Computed values

crystal  space group  case  theory  remark  result
monoclinic HfO2  P21/c  Nb on Hf's site next to Sc on Hf's site, charge -1, spin 1/2, about C1 symmetry, nucleus: O with 3 Hf at 2.15 to 2.26 Å and 1 Nb at 2.17 Å, 2.17 Å from the atom with the most spin  r2SCAN on HSE06 geometries  in a test radical the isotropic part was over 25% off the all-electron value  isotropic ¹⁷O HFCC -1.93 MHz; A_dip(¹⁷O) (A∥ = A_iso + 2A_dip) -3.91 MHz
cubic Mg1 O1  Fm-3m, no. 225  substitutional N impurity at the O site next to a vacant Mg site, charge +1, spin 1, about Cs symmetry, nucleus: O with 5 Mg at 1.98 to 2.07 Å, 2.54 Å from the atom with the most spin, mean of 2 alike  PBEsol on HSE06 geometries  -  isotropic ¹⁷O HFCC -8.05 MHz; A_dip(¹⁷O) (A∥ = A_iso + 2A_dip) -6.08 MHz; nuclear quadrupole coupling constant of ¹⁷O 0.91 MHz; net unpaired spin inside the atomic Voronoi polyhedron 0.075 electrons
alpha-Al2O3  -  substitutional Ag impurity at the Al site, charge 0, spin 1, about C3 symmetry, nucleus: O with 3 Al at 1.84 to 1.99 Å and 1 Ag at 2.13 Å, 2.13 Å from the atom with the most spin, mean of 3 alike  HSE06  -  isotropic ¹⁷O HFCC -29.3 MHz; A_dip(¹⁷O) (A∥ = A_iso + 2A_dip) -16.4 MHz; nuclear quadrupole coupling constant of ¹⁷O 2.79 MHz; electric field gradient asymmetry parameter 0.84; net unpaired spin inside the atomic Voronoi polyhedron 0.180 electrons; PAW-sphere s spin population of the atom 0.008 electrons
alpha-quartz SiO2  P3221  Hf on Si's site next to interstitial Na, charge 0, spin 1/2, about C1 symmetry, nucleus: O with 1 Si at 1.60 Å and 1 Hf at 1.95 Å, 1.95 Å from the atom with the most spin  PBEsol on HSE06 geometries  this charge is never the stable one  isotropic ¹⁷O HFCC -15.4 MHz; A_dip(¹⁷O) (A∥ = A_iso + 2A_dip) -1.75 MHz; nuclear quadrupole coupling constant of ¹⁷O -2.34 MHz; net unpaired spin inside the atomic Voronoi polyhedron 0.046 electrons
monoclinic ZrO2  -  substitutional Cr impurity at the Zr site, charge 0, spin 1, about C1 symmetry, nucleus: O with 1 Cr at 1.80 Å and 2 Zr at 2.15 to 2.20 Å, 1.8 Å from the atom with the most spin  HSE06  -  isotropic ¹⁷O HFCC 5.46 MHz; A_dip(¹⁷O) (A∥ = A_iso + 2A_dip) -5.98 MHz; nuclear quadrupole coupling constant of ¹⁷O -3.20 MHz; electric field gradient asymmetry parameter 0.50; net unpaired spin inside the atomic Voronoi polyhedron -0.028 electrons; PAW-sphere s spin population of the atom -0.002 electrons
Hf1 O4 Zr1  Pc, no. 7  substitutional C impurity at the O site next to a substitutional Sr impurity at the Hf site, polar orthorhombic phase, Hf and Zr in alternate (001) planes, charge -1, spin 1/2, on the O site with 2 Hf and 1 Zr at a mean 2.11 Å, about C1 symmetry, nucleus: O with 1 C at 1.45 Å, 2 Zr at 2.27 to 2.28 Å and 2 Hf at 2.28 to 2.60 Å, 1.45 Å from the atom with the most spin  r2SCAN on HSE06 geometries  in a test radical the isotropic part was over 25% off the all-electron value  isotropic ¹⁷O HFCC -21.3 MHz; A_dip(¹⁷O) (A∥ = A_iso + 2A_dip) -13.0 MHz
cubic Y2O3  Ia-3  F on O's site next to Ge on Y's site, charge -1, spin 1/2, on the Y site with 6 O at a mean 2.28 Å, about C1 symmetry, nucleus: O with 1 Ge at 1.89 Å and 3 Y at 2.25 to 2.40 Å, 1.89 Å from the atom with the most spin  DD-PBE0 on HSE06 geometries  -  isotropic ¹⁷O HFCC -2.87 MHz; A_dip(¹⁷O) (A∥ = A_iso + 2A_dip) -6.71 MHz; nuclear quadrupole coupling constant of ¹⁷O -2.94 MHz; net unpaired spin inside the atomic Voronoi polyhedron 0.051 electrons
anatase TiO2  I41/amd  vanadium (V, which isn't a vacancy) on Ti's site, charge +2, spin 1/2, about C1 symmetry, nucleus: O with 1 V at 1.91 Å and 2 Ti at 1.99 to 2.01 Å, 2.64 Å from the atom with the most spin  DD-PBE0 on HSE06 geometries  a lower, rearranged state exists  isotropic ¹⁷O HFCC -8.60 MHz; A_dip(¹⁷O) (A∥ = A_iso + 2A_dip) -7.61 MHz; nuclear quadrupole coupling constant of ¹⁷O -2.48 MHz; net unpaired spin inside the atomic Voronoi polyhedron 0.044 electrons
beta-Ga2O3  -  substitutional Pd impurity at the Ga site, charge -1, spin 1, on the Ga site with 6 O at a mean 2.00 Å, about Cs symmetry, nucleus: O with 3 Ga at 1.84 to 2.03 Å and 1 Pd at 2.17 Å, 2.17 Å from the atom with the most spin, mean of 3 alike  r2SCAN on HSE06 geometries  in a test radical the isotropic part was over 25% off the all-electron value  isotropic ¹⁷O HFCC -33.9 MHz; A_dip(¹⁷O) (A∥ = A_iso + 2A_dip) -7.91 MHz
hexagonal GeO2  -  substitutional Al impurity at the Ge site next to a substitutional Si impurity at the Ge site, charge +1, spin 1, about C1 symmetry, nucleus: O with 1 Si at 1.60 Å and 1 Ge at 1.76 Å, 4.94 Å from the atom with the most spin  HSE06  -  isotropic ¹⁷O HFCC -4.01 MHz; A_dip(¹⁷O) (A∥ = A_iso + 2A_dip) -5.67 MHz; nuclear quadrupole coupling constant of ¹⁷O -6.12 MHz; electric field gradient asymmetry parameter 0.19; net unpaired spin inside the atomic Voronoi polyhedron 0.062 electrons; PAW-sphere s spin population of the atom 0.002 electrons